Simulation summary

## single Na adatom on a freestanding 1T-PtSe$_{2}$ monolayer
HSE06 results
remark: depends on the cell's size; a hybrid suits the metal reservoir poorly; not checked against measurements
neutral defect formation energy referenced to bcc Na: -0.43 eV

## surface reaction CHCHCHCHC(CH)O(ads) + O(ads) → CHCHCHCHC(C)O(ads) + OH(ads) on Ir(211)
harmonic transition-state theory on rev-vdW-DF2 results
remark: this method missed its lab check on barriers
log10 of the forward rate coefficient in s⁻¹ per surface site at 200 °C, for unit coverages of the reactants: -2.2
log10 of the forward rate coefficient in s⁻¹ per surface site at 300 °C, for unit coverages of the reactants: 0.5
log10 of the forward rate coefficient in s⁻¹ per surface site at 400 °C, for unit coverages of the reactants: 2.4
common logarithm of the rate constant of the back reaction in s⁻¹ per site, at 300 °C and unit coverages: 0.5

## Cu6 cluster on a (101)-oriented α-cristobalite SiO$_{2}$ substrate with a surface density of 4.9 Si-H/nm²
r2SCAN+rVV10 results
remark: this method missed its lab check; reactions weren't searched for, so a lower one may exist
energy of the configuration with broken surface bonds relative to the lowest-energy intact one: -0.74 eV

## B_i at the t-MoSi$_{2}$(110)/3C-SiC(111) CSL interface (Si-terminated SiC), one solute atom per 0.71 nm², with SiC strained -2% and -2.3% to fit a 4:9 surface-cell match at 0.1° rotation
RPBE results
remark: the same calculation in r2SCAN missed its lab check; an idealized interface, with no sites tried inside the SiC; a lower, rearranged form isn't counted; includes a transfer of charge that parted faces wouldn't have
Rice-Wang strengthening energy per solute atom (positive = strengthening, negative = embrittling), solute remaining on the SiC surface: -1.46 eV